compound & symmetry & functional & shear modulus [GPa] & modulus of elasticity in tension [GPa] \\
\hline
Sc₃Ge₆SbTe₁₂ & P1̄ & r2SCAN & 25 & 59 \\
Cu2W4O13 & P-1 & r2SCAN & 23 & 59 \\
BeNiF₆ (beryllium nickel fluoride) & R3̄ & r2SCAN+rVV10 & 66 & 157 \\
M′-NdTaO₄ & - & r2SCAN & 72 & 187 \\